Calculated properties

Si, carbon–sulfur defect pair (C$_{Si}$–S$_{Si}$), M$_{tot}$ = 1 μ_B at q = +1, M$_{tot}$ = 0 μ_B at q = 0 by DD-r2SCAN (remark: such barriers missed their lab check, and real ones can be far lower) → classical electron trapping barrier from configuration-coordinate potential energy curves, defect charge +1 before capture 1.26 eV, Marcus barrier for electron capture in charge state +1 0.87 eV, hole capture barrier from Marcus theory (initial charge state 0) 0.23 eV
short-circuited Mo(110)/wurtzite Al$_{0.75}$Y$_{0.25}$N(0001)/Mo(110) capacitor, 8 cation planes thick, ordered alloy with zigzag chains of the rarer cation, bcc Mo strained to fit the film, single domain, planes counted from the interface that the polarization points away from by r2SCAN+rVV10 (remark: not checked against measurements; the electrode is strained by up to 5.1%; an interface reacted) → out-of-plane polar cation–anion displacement in cation layer 7 0.61 Å, out-of-plane polar cation–anion displacement in cation layer 8 0.44 Å
the aqueous cleavage of the Si-H bond of Si(SiH3)F2-H (a cluster model of silicon) by HF2⁻ with NH4⁺, 3 further explicit waters, etchant at 1 mol/L, its parts already together, associative path by r2SCAN-D4/SMD//B3LYP-D4 (remark: this method missed its lab check) → ΔG of the reactant complex vs. separated reactants (25 °C) 22.9 kJ/mol, Gibbs free energy of the first intermediate (adduct) relative to the separated reactants at 25 °C -7.5 kJ/mol, Gibbs free energy of TS2 (Si–F bond formation with H transfer) relative to the separated reactants at 25 °C 23.3 kJ/mol, G(INT2, adduct) − G(separated reactants) at 25 °C 20.0 kJ/mol, ΔG$_{TS3}$ relative to the separated reactants, Si-H cleavage coupled to H transfer, 25 °C 11.0 kJ/mol, ΔG$_{PC}$ relative to isolated reactants (T = 25 °C) -119.6 kJ/mol
wurtzite BeO (P63mc), vacancy of Be, net spin 2 μB at charge 0 and 1 μB at charge -1 by r2SCAN + one-dimensional multiphonon theory with HSE06 coupling (remark: the carrier changes its orbital on the way; from an extrapolated curve; such values missed their lab check badly, and real capture can be far faster) → direct multiphonon hole capture cross-section at 300 K, charge state -1 1.7e-14 cm²